{"compound": "PdAuBi6", "space_group": "R-3", "method": "DFT (r2SCAN)", "cell volume per atom [Å^3/atom]": 28}
{"compound": "VGe2 (vanadium digermanide)", "space_group": "I4/mmm", "system": "neutral vacant vanadium site, V-rich limit, 27-atom supercell", "method": "DFT-LDA", "remark": "doubtful: it includes the strain energy of another functional's geometry", "E_f [eV]": 2.9}